Within optB88-vdW, PtIr2Cu3 (P-6m2) (+2.25% biaxial strain in the (0001) plane) (remark: doubtful) is found to have an E(ε) − E(0) of 18.39 meV atom⁻¹.
calcium magnesium oxide (Pmmn) (+2.4% biaxial strain in the (001) plane, other dimensions held) was studied in PBEsol, where its E(ε) − E(0) equals 12.38 meV atom⁻¹ and its mean in-plane stress σ∥ (positive = tensile) equals 6.823 GPa.
ZrSiC2 (P3m1) (+1.2% biaxial strain in the (0001) plane) was studied in r2SCAN, where its E(ε) − E(0) equals 2.776 meV atom⁻¹ and its mean in-plane stress σ∥ (positive = tensile) equals 2.762 GPa.
CeFeGe3 (I4mm) (+2% uniaxial strain along [001]) was studied in CHGNet 0.3.0 (machine-learned potential), where its E(ε) − E(0) equals 1.112 meV atom⁻¹ and its σ (uniaxial, tension positive) equals 0.980 GPa.
Within r2SCAN, Au2HPS4 (P1) (+1% biaxial strain in the (001) plane) is found to have an E(ε) − E(0) of 0.192 meV atom⁻¹ and a mean in-plane stress σ∥ (positive = tensile) of 0.127 GPa.
Mg2CdZn3Te6 (P3m1) (+2.4% biaxial strain in the (0001) plane) was studied in r2SCAN, where its E(ε) − E(0) equals 8.878 meV atom⁻¹ and its mean in-plane stress σ∥ (positive = tensile) equals 1.831 GPa.
Ga3P2As (I-4m2) (-2% biaxial strain in the (001) plane) was studied in PBEsol, where its E(ε) − E(0) equals 7.747 meV atom⁻¹ and its mean in-plane stress σ∥ (positive = tensile) equals -2.841 GPa.
Within rigid-ion Morse (force field), nickel stannate (R-3) (-0.75% uniaxial strain along [11-20]) is found to have an E(ε) − E(0) of 0.442 meV atom⁻¹ and a σ (uniaxial, tension positive) of -1.683 GPa.